Computed values

tetragonal CoCrGeO₆ [P4₂nm, #102]; r2SCAN+U; field gradient Vzz (Co) 2.01 ×10²¹ V/m²; field gradient's asymmetry (Co) 0.77; quadrupole coupling size (Co) 20.4 MHz; highest NQR line (Co) 4.10 MHz; field gradient Vzz (Cr) -6.37 ×10²¹ V/m²; field gradient's asymmetry (Cr) 0.88
cubic La-Ag-Ga compound La₂AgGa [Fm-3m, #225]; r2SCAN; volume 27.6 Å³/atom
monoclinic La-Mg-Co compound La₄Mg₃Co₂ [P2/m, #10]; r2SCAN; elastic constant (C11) 48.9 GPa; elastic constant (C12) 32.8 GPa; elastic constant (C13) 27.8 GPa; elastic constant (C22) 52.3 GPa; elastic constant (C23) 27.8 GPa; elastic constant (C33) 45.2 GPa
rhombohedral magnesium manganese oxide (MgMn₃O₇) [R-3, #148]; r2SCAN+U; energy above hull 33 meV/atom; density 4.19 g/cm³
orthorhombic strontium lanthanum tantalum nitride (Sr₂LaTaN₄) [Pmn2₁, #31]; r2SCAN; hydrostatic bulk modulus 80.7 GPa
monoclinic ordered Cs₀.₅Na₀.₅RuO₄ [C2/m, #12]; r2SCAN; Curie Weiss temperature -17 K
tetragonal silver zinc tin telluride (Ag₂ZnSnTe₄) [I-42m, #121]; r2SCAN+rVV10; states at the Fermi level 0.011 per eV per atom
Y3BS2 [Fddd]; r2SCAN; shear modulus 63.7 GPa; Young's modulus 154 GPa; Poisson ratio 0.21; density 4.53 g/cm³; hydrostatic bulk modulus 88.0 GPa; universal anisotropy index 0.26